Simulation summary

* cubic I1 Na3 S1 in #221, initial space group R32: HSE06 calculated smallest direct gap 3.475 eV
* orthorhombic Al2 As2 In1 N1 in #44: PET-OMat-S (machine-learned potential) lowest optical phonon at the zone centre (negative if imaginary) 64.34 cm⁻¹
* monoclinic Ge1 In2 O7 Si1 in #8: MACE-MPA-0 (machine-learned potential) (remark: without LO-TO splitting) top optical phonon 1009 cm-1
* HfTiV2O8 in Imm2: PBE (remark: doubtful: it includes the strain energy of another functional's geometry) energy of formation -2.75 eV/atom